First-principles data

r²SCAN+rVV10 run on Pt2In3 (space group P-3m1, trigonal) finished: atomic volume = 19.9 Å^3/atom